Computed values

According to PBE+D3, In4AlP3SbAs [Pm] (remark: doubtful: it includes the strain energy of another functional's geometry) has a formation energy referenced to the R3m phases of In4AlP3As2 and In4AlP3Sb2 of 3.347 meV/atom.
At the LDA level, In8Al2P6Sb3As [Pm] shows a formation energy referenced to the R3m phases of In4AlP3As2 and In4AlP3Sb2 of -0.740 meV/atom.